Calculated properties

When Rh(211): cyclo[C(O)CCHCH2CCHCHCH2]* → cyclo[C(O)CCHCHCCHCHCH2]* + H* is calculated with rev-vdW-DF2, the C-H distance in the transition state (breaking bond) is 1.48 Å, the magnitude of the transition state's imaginary frequency (rigid slab) is 925 cm-1, the net Bader charge on the adsorbate in the transition state is -0.95 e and the zero-point correction to the forward barrier is -0.21 eV. When ion-pair production in the gas phase (e + SnHCl3 → SnCl3⁺ + H⁻ + e) is calculated with B2GP-PLYP-D3(BJ)//ωB97X-D3(BJ) (remark: not checked against measurements), the thermochemical threshold energy at 0 K is 11.01 eV. When gaseous HiPr-amd (name: N,N'-diisopropylacetamidine) is calculated with ωB97M-V without VV10//ωB97X-D3(BJ), the dipole moment is 2.24 D and the mean static electronic polarizability is 18.0 Å³. We ran r²SCAN on the Σ5 (670)/(9-20)[001] asymmetric tilt grain boundary in fcc Ir and found that its shortest Ir-Ir distance is 2.42 Å. When one He atom on free-standing graphene with a divacancy whose 4 rim atoms are replaced by N is calculated with transition-state theory on rev-vdW-DF2 on r²SCAN+rVV10 geometries (remark: not checked against measurements; rough, by a factor of ten or more; no tunnelling), the log10 of the rate of crossing the barrier through the sheet in s⁻¹ (per opening, from the gas at 1 bar, 25 °C) is -22.4 and the log10 of the rate of crossing the barrier through the sheet in s⁻¹ (per opening, from the gas at 1 bar, 400 °C) is -6.2. When an O atom (in O4Ru; bonded to Ru; accepting an H bond from O; one of 2 alike) of reacted RuO4 (turned into CH3O4Ru (with CH3 from the slab, on Si)) on silylated SiO2 (α-cristobalite, (101) face) with 2.4 –OSi(CH₃)₃ and 2.4 residual OH per nm² (adsorbate coverage of 0.61 per nm²) is calculated with r²SCAN ΔSCF on r²SCAN+rVV10 geometries (remark: not checked against measurements; one of several forms of this termination; other products may be lower), the initial-state part of the O 1s shift (relative to O bonded to Ru in gaseous RuO4) is -0.95 eV. When w-AlN:Sc with Sc at 41.7% of cation sites ((0001) film, +3% biaxial strain, one Al28Sc20N48 SQS) is calculated with r²SCAN (remark: not checked against measurements), the static permittivity perpendicular to c (at fixed strain) is 10.32 and the static permittivity along c (at fixed strain) is 19.53. We ran transition-state theory on HSE06-D3(BJ)//r²SCAN+rVV10 with a ωB97M-V cluster correction on the etch step (*O)(*Si)(*SiH)SiF + HF(g) + H2O(g) → (*Si)(*SiH)SiF2···*OH + H2O(g) (HF adding across the Si-O back bond, with H2O as the proton's relay; O inserted in one of its back bonds) on Si(100)-(2×1), with one H on each dimer atom (1.18 nm² cell) (remark: r2SCAN+rVV10 missed its lab check on barriers; the products lie above the transition state) and found that its log10 of the rate constant of crossing the barrier in s⁻¹ (from the adsorbed state, 25 °C) is -1.6, its log10 of the rate constant of crossing the barrier in s⁻¹ (from the adsorbed state, 250 °C) is 3.8 and its log10 of the rate constant of crossing the barrier in s⁻¹ (from the adsorbed state, 600 °C) is 6.6. We ran ωB97M-V//ωB97X-D3(BJ) on the reaction NbOCl2⁺(g) → NbOCl(g) + Cl⁺(g) (remark: not checked against measurements) and found that its dissociation energy at 0 K is 9.07 eV. We ran scalar-relativistic PBE0 on an isolated pair of neutral Ne and Ti atoms (lowest electronic state found, relative to the separate atoms) (remark: not checked against measurements) and found that its interaction energy (0.125 Å apart) is 10900.7 eV, its interaction energy (0.15 Å apart) is 7945.4 eV, its interaction energy (0.2 Å apart) is 4569.8 eV, its interaction energy (0.25 Å apart) is 2848.2 eV, its interaction energy (0.3 Å apart) is 1904.3 eV and its interaction energy (0.35 Å apart) is 1348.5 eV. When the etch step H2O2(g) → H2O (near the surface, with no covalent bond to it) + O (on the site's own Ge and its neighbour Si), with the surface's Ge-Si (the named bond) parted (the first reaction of H2O2 near the Ge-Si dimer bond of (*Si)2(*SiH)GeH) on Si0.5Ge0.5(100)-(2×1), with one H on each dimer atom (at a site where one Si atom starts bonded to H at 1.49, Ge at 2.38, Ge at 2.39, Ge at 2.44 Å, 1.22 nm² cell) is calculated with transition-state theory on r²SCAN+rVV10 (remark: this method missed its lab check on barriers; another bond may react more easily; one random arrangement of the alloy), the log10 of the rate of crossing the barrier in s⁻¹ (from the gas at 1 Torr, per free site, 25 °C) is -5.0, the log10 of the rate of crossing the barrier in s⁻¹ (from the gas at 1 Torr, per free site, 250 °C) is -1.8, the log10 of the rate of crossing the barrier in s⁻¹ (from the gas at 1 Torr, per free site, 600 °C) is 0.1, the log10 of the rate constant of crossing the barrier in s⁻¹ (from the adsorbed state, 25 °C) is 1.0, the log10 of the rate constant of crossing the barrier in s⁻¹ (from the adsorbed state, 250 °C) is 5.7 and the log10 of the rate constant of crossing the barrier in s⁻¹ (from the adsorbed state, 600 °C) is 8.1. We ran LAK on r²SCAN geometries on a Zn atom (neighbours O at 1.90, 1.96, 1.99 and 2.13 Å; nearest metal Ga at 2.72 Å; 2.5 Å from the defect) at interstitial H (charge +1; as a hydroxyl; nearest metals In at 2.5 Å, Zn at 2.5 Å, In at 2.7 Å, In at 2.7 Å and Zn at 2.7 Å) in a-In–Ga–Zn–O with cation ratio In:Ga:Zn = 1:1:2 (remark: such values missed their lab check; a learned potential made the glass) and found that its quadrupole coupling C_Q of ⁶⁷Zn is -21.1 MHz and its field-gradient asymmetry η is 0.32.